Calculations on the (10-1) surface of monoclinic Al2As4Ca3 (C2/c, no. 15) (terminated by Al over CaAs) with r2SCAN yield an outward relaxation of surface Al atoms relative to the slab center of -0.68 Å. With r2SCAN, we obtain for the (10-10) surface of hexagonal BaTiO3 (P63/mmc) (ending in 2 O over Ba2Ti2O2) an outward relaxation of surface O atoms relative to the slab center of -0.12 Å. With r2SCAN, we obtain for the (001) surface of monoclinic C2ClLa2 (C2/c, no. 15) (terminated by half a layer of Cl over La) an outward relaxation of surface Cl atoms relative to the slab center of -0.10 Å. Calculations on the (110) surface of inverse Heusler CoFe2Ge (terminated by CoFe2Ge over CoFe2Ge) with r2SCAN yield an outward relaxation of surface Co atoms relative to the slab center of -0.06 Å and an outward relaxation of surface Ge atoms relative to the slab center of 0.14 Å. With r2SCAN, we obtain for the (010) surface of monoclinic O6Pt2Sr3 (C2/c, no. 15) (terminated by half a layer of Pt over PtO4) an outward relaxation of surface Pt atoms relative to the slab center of -0.53 Å. With r2SCAN, we obtain for the (110) surface of tetragonal Ce5Tl3 (I4/mcm, no. 140) (terminated by half a layer of Ce2Tl2 over 2 Ce) an outward relaxation of surface Ce atoms relative to the slab center of -1.44 Å and an outward relaxation of surface Tl atoms relative to the slab center of -0.36 Å. With r2SCAN, we obtain for the (10-13) surface of trigonal Hf3N4Sc2 (P-3m1, no. 164) (terminated by HfN over ScN) an outward relaxation of surface N atoms relative to the slab center of 0.00 Å and an outward relaxation of surface Hf atoms relative to the slab center of -0.08 Å. Calculations on the (001) surface of HfAu3 (Pmmn) (ending in 2 Au over HfAu) with r2SCAN yield an outward relaxation of surface Au atoms relative to the slab center of -0.06 Å.